DFT results

DD-PBE0 predicts that the N_O defect in amorphous InGaZnO4 with a low mass density of 5.53 g cm⁻³ (at an O site originally bonded to Ga at 1.88 Å, Zn at 1.99 Å, Ga at 2.02 Å, In at 2.31 Å) (remark: a learned potential made the glass; not checked against measurements, and a related check on crystals missed; a single hole may be bound too weakly; one site in one model) has an effective correlation energy U of -1.19 eV. HISS gives interstitial carbon close to the interface of SiO2 with the (11-20) face of 4H-SiC (4.7 Å into the amorphous SiO2 from interface 1, bonded to 2 O + 1 Si at charge +2, bonded to 1 O + 2 Si at charge -2) (remark: one site in one model; includes a wider rearrangement of the stack; the defect moves or rebonds away from this site; not converged with the cell's size; the same calculation in HSE06 missed its lab check) an effective correlation energy U (charge +1) of -1.54 eV and an effective correlation energy U (charge 0) of 1.65 eV.